bond scission of adsorbed Ru(CH₂CHCH₂)₂ that gives Ru(CH₂CHCH₂)(CH₂CCH₂)* and H* on ruthenium (0001) / harmonic transition-state theory on rev-vdW-DF2 (remark: this method missed its lab check on barriers) / decadic logarithm of the forward rate coefficient in s⁻¹ at 200 °C 9.2 / decadic logarithm of the forward rate coefficient in s⁻¹ at 300 °C 9.9 / decadic logarithm of the forward rate coefficient in s⁻¹ at 400 °C 10.4 / log₁₀(k_−1/s⁻¹), reverse step, per site with θ = 1 for each reacting adsorbate, T = 300 °C 5.4
bond scission of adsorbed SiF₃ that gives SiF₂* and F* on platinum (111) / harmonic transition-state theory on RPBE//rev-vdW-DF2 / decadic logarithm of the forward rate coefficient in s⁻¹ at 200 °C -6.9 / decadic logarithm of the forward rate coefficient in s⁻¹ at 300 °C -3.5 / decadic logarithm of the forward rate coefficient in s⁻¹ at 400 °C -1.1 / log₁₀(k_−1/s⁻¹), reverse step, per site with θ = 1 for each reacting adsorbate, T = 300 °C 10.1
splitting of surface-bound Mo(N(CH₃)₂)4 into the adsorbates Mo(CH₃NCH₂)(N(CH₃)₂)3 and H on the (110) face of molybdenum carrying 14.3 preadsorbed zinc atoms per nm², A = 1.75 nm² / harmonic transition-state theory on r2SCAN+rVV10//rev-vdW-DF2 (remark: the same calculation in rev-vdW-DF2 missed its lab check on clean surfaces' barriers; the barrier may be too high, as the path starts above the reactants' lowest state; may be too fast, as any rise to the separated fragments isn't counted) / decadic logarithm of the forward rate coefficient in s⁻¹ at 200 °C 0.3 / decadic logarithm of the forward rate coefficient in s⁻¹ at 300 °C 2.0 / decadic logarithm of the forward rate coefficient in s⁻¹ at 400 °C 3.2 / log10 of the reactive sticking coefficient at 300 °C -6.5
Ni(tmeda)Cl₂* + AlH₃* → Ni(tmeda)Cl* + AlH₃Cl* on the Al-terminated Ni₂Al₃(101̄1) surface, tmeda: tetramethylethylenediamine / harmonic transition-state theory on optB88-vdW//rev-vdW-DF2 (remark: the same calculation in rev-vdW-DF2 missed its lab check on barriers; an earlier saddle may be higher) / log10 k_fwd (s⁻¹ per site, unit coverages) at 200 °C 6.5 / log10 k_fwd (s⁻¹ per site, unit coverages) at 300 °C 7.6 / log10 k_fwd (s⁻¹ per site, unit coverages) at 400 °C 8.4 / log₁₀(k_−1/s⁻¹), reverse step, per site with θ = 1 for each reacting adsorbate, T = 300 °C 4.4
reaction IrCp(CO)* → Ir(Cp)* + CO* on Ir(100) / harmonic transition-state theory on rev-vdW-DF2 (remark: this method missed its lab check on barriers; an adsorbate's ring lies on the surface, and has nearly left its metal; an earlier saddle may be higher) / decadic logarithm of the forward rate coefficient in s⁻¹ at 200 °C 8.3 / decadic logarithm of the forward rate coefficient in s⁻¹ at 300 °C 8.9 / decadic logarithm of the forward rate coefficient in s⁻¹ at 400 °C 9.3
reaction Al(C2H5)3* → Al(C2H5)2* + C2H5* on Al-terminated θ-CuAl2(001) precovered with 1.1 iPr-amd per nm², 1.83 nm² cell, iPr-amd: N,N'-diisopropylacetamidinate / harmonic transition-state theory on r2SCAN+rVV10//rev-vdW-DF2 (remark: the same calculation in rev-vdW-DF2 missed its lab check on clean surfaces' barriers; the surface itself rearranges; the layer rearranges into a higher form than its reference, and a lower one may exist; no saddle was found on the path; may be too fast, as any rise to the separated fragments isn't counted) / decadic logarithm of the forward rate coefficient in s⁻¹ at 200 °C 10.4 / decadic logarithm of the forward rate coefficient in s⁻¹ at 300 °C 10.8 / decadic logarithm of the forward rate coefficient in s⁻¹ at 400 °C 11.1
MoO₂Cl₂* → MoOCl₂* + O* on Cl-precovered, Si-terminated Mo₃Si(110) (7.4 Cl/nm²), A = 1.35 nm² / harmonic transition-state theory on r2SCAN+rVV10//rev-vdW-DF2 (remark: the same calculation in rev-vdW-DF2 missed its lab check on clean surfaces' barriers; the layer rearranges into a higher form than its reference, and a lower one may exist; may be too fast, as any rise to the separated fragments isn't counted) / decadic logarithm of the forward rate coefficient in s⁻¹ at 200 °C 9.2 / decadic logarithm of the forward rate coefficient in s⁻¹ at 300 °C 9.9 / decadic logarithm of the forward rate coefficient in s⁻¹ at 400 °C 10.4
reaction Ru(dmbd)(CO)3* → Ru(dmbd)(CO)2* + CO* on Al-terminated RuAl(100) precovered with 22.3 Ru per nm², 1.61 nm² cell, dmbd: 2,3-dimethylbutadiene / harmonic transition-state theory on optB88-vdW//rev-vdW-DF2 (remark: the same calculation in rev-vdW-DF2 missed its lab check on clean surfaces' barriers; an adsorbed state may be short-lived; it may split as it lands; the search may have missed a lower arrangement of the layer; may be too fast, as any rise to the separated fragments isn't counted) / decadic logarithm of the forward rate coefficient in s⁻¹ at 200 °C 11.5 / decadic logarithm of the forward rate coefficient in s⁻¹ at 300 °C 11.8 / decadic logarithm of the forward rate coefficient in s⁻¹ at 400 °C 12.0
the reaction RhCl(PF3)2* → Rh(PF3)2* + Cl* on Rh(100) / harmonic transition-state theory on RPBE//rev-vdW-DF2 (remark: a bond is so stretched that an adsorbate may be little more than its pieces; it probably has a faster way to split) / decadic logarithm of the forward rate coefficient in s⁻¹ at 200 °C 9.9 / decadic logarithm of the forward rate coefficient in s⁻¹ at 300 °C 10.3 / decadic logarithm of the forward rate coefficient in s⁻¹ at 400 °C 10.5
reaction CoCp(CO)2* → Co(cyclo[CCHCHCHCH])(CO)2* + H* on Si-terminated CoSi2(111) precovered with 2.0 (Cp) per nm², A = 1.49 nm² / harmonic transition-state theory on r2SCAN+rVV10//rev-vdW-DF2 (remark: the same calculation in rev-vdW-DF2 missed its lab check on clean surfaces' barriers; the layer rearranges into a higher form than its reference, and a lower one may exist; the search may have missed a lower arrangement of the layer; may be too fast, as any rise to the separated fragments isn't counted) / decadic logarithm of the forward rate coefficient in s⁻¹ at 200 °C 1.6 / decadic logarithm of the forward rate coefficient in s⁻¹ at 300 °C 3.5 / decadic logarithm of the forward rate coefficient in s⁻¹ at 400 °C 4.9 / log10 of the reactive sticking coefficient at 300 °C, neglecting site blocking by the layer -3.8
MoBr₄* + H* → MoBr₃* + HBr* step on Si-terminated MoSi₂(112) (tetragonal phase) at 7.3 nm⁻² H precoverage, A = 1.24 nm² / harmonic transition-state theory on optB88-vdW//rev-vdW-DF2 (remark: the same calculation in rev-vdW-DF2 missed its lab check on clean surfaces' barriers; the surface itself rearranges; the layer rearranges into a higher form than its reference, and a lower one may exist; only an estimate, as no saddle converged; may be too fast, as any rise to the separated fragments isn't counted) / log10 k_fwd (s⁻¹ per site, unit coverages) at 200 °C -3.8 / log10 k_fwd (s⁻¹ per site, unit coverages) at 300 °C -0.7 / log10 k_fwd (s⁻¹ per site, unit coverages) at 400 °C 1.5
dissociation of adsorbed C₂H₆ into 2 adsorbed CH₃ on the Al-terminated NiAl(100) surface / harmonic transition-state theory on r2SCAN+rVV10//rev-vdW-DF2 (remark: the same calculation in rev-vdW-DF2 missed its lab check on barriers) / decadic logarithm of the forward rate coefficient in s⁻¹ at 200 °C -7.8 / decadic logarithm of the forward rate coefficient in s⁻¹ at 300 °C -4.2 / decadic logarithm of the forward rate coefficient in s⁻¹ at 400 °C -1.6 / log₁₀(k_−1/s⁻¹), reverse step, per site with θ = 1 for each reacting adsorbate, T = 300 °C -14.7 / log10 of the reactive sticking coefficient at 300 °C -16.2
reaction Ta(HN(CH3)2)(N(CH3)2)3N* → Ta(N(CH3)2)3N* + HN(CH3)2* on N-terminated ε-TaN(10-11) / harmonic transition-state theory on r2SCAN+rVV10//rev-vdW-DF2 (remark: the same calculation in rev-vdW-DF2 missed its lab check on barriers) / decadic logarithm of the forward rate coefficient in s⁻¹ at 200 °C 11.6 / decadic logarithm of the forward rate coefficient in s⁻¹ at 300 °C 12.0 / decadic logarithm of the forward rate coefficient in s⁻¹ at 400 °C 12.3 / log₁₀(k_−1/s⁻¹), reverse step, per site with θ = 1 for each reacting adsorbate, T = 300 °C -5.5
the reaction N2* → 2 N* on Si-terminated tetragonal WSi2(112) precovered with 14.5 Si per nm², 1.24 nm² cell / harmonic transition-state theory on r2SCAN+rVV10//rev-vdW-DF2 (remark: the same calculation in rev-vdW-DF2 missed its lab check on clean surfaces' barriers; the surface itself rearranges; the layer rearranges into a lower form than its reference; an adsorbed state may be short-lived; the barrier may be far too high, as the path may not begin at the reactant's lowest pose; the search may have missed a lower arrangement of the layer) / decadic logarithm of the forward rate coefficient in s⁻¹ at 200 °C 1.0 / decadic logarithm of the forward rate coefficient in s⁻¹ at 300 °C 2.3 / decadic logarithm of the forward rate coefficient in s⁻¹ at 400 °C 3.3
AlH(CH₃)₂* → AlH(CH₃)* + CH₃* on Al-terminated Al₃Ta(110) with 3.6 N(CH₃)₂ nm⁻² preadsorbed, A = 1.4 nm² / harmonic transition-state theory on r2SCAN+rVV10//rev-vdW-DF2 (remark: the same calculation in rev-vdW-DF2 missed its lab check on clean surfaces' barriers; the layer rearranges into a higher form than its reference, and a lower one may exist; only an estimate, as no saddle converged) / decadic logarithm of the forward rate coefficient in s⁻¹ at 200 °C 10.5 / decadic logarithm of the forward rate coefficient in s⁻¹ at 300 °C 11.0 / decadic logarithm of the forward rate coefficient in s⁻¹ at 400 °C 11.3
the reaction Si3H8* → SiH3SiH2* + SiH3* on Si-terminated TaSi2(10-12) precovered with 7.9 Br per nm², 1.53 nm² cell / harmonic transition-state theory on r2SCAN+rVV10//rev-vdW-DF2 (remark: the same calculation in rev-vdW-DF2 missed its lab check on clean surfaces' barriers; the surface itself rearranges; an adsorbed state may be short-lived; it may split as it lands; the layer has a lower arrangement that the search missed; the layer rearranges into a higher form than its reference, and a lower one may exist; may include a further rebuilding of the surface; only an estimate, as no saddle converged) / decadic logarithm of the forward rate coefficient in s⁻¹ at 200 °C -19.8 / decadic logarithm of the forward rate coefficient in s⁻¹ at 300 °C -14.6 / decadic logarithm of the forward rate coefficient in s⁻¹ at 400 °C -10.9